With SevenNet-0 (machine-learned potential), we obtain for CaSnMoO6 in P312, no. 149 a GH of 34.35 GPa, an E_VRH of 91.33 GPa, a c11 of 177.8 GPa, a c12 of 102.1 GPa, a c13 of 57.32 GPa and a c33 of 89.87 GPa.
Calculations on Co2PtNiSi4 in Pm, no. 6 with DFT-PBE yield a density of states within about 0.2 eV of the Fermi energy of 0.276 states/eV per atom.
With DFT-PBEsol, we obtain for Hf2TiGeO8 in P2, no. 3 (+1.5% [001] uniaxial strain) a V/N of 13 Å³ per atom.
With PW91, we obtain for ordered Si0.5Ge0.5 in Pmma, no. 51 ((100) in-plane biaxial strain of +2.4%, no out-of-plane cell relaxation) (remark: doubtful: the gap is so narrow that the bands may be crossed or inverted) a theoretical smallest valence-to-conduction band gap at the same k-point of 0.479 eV.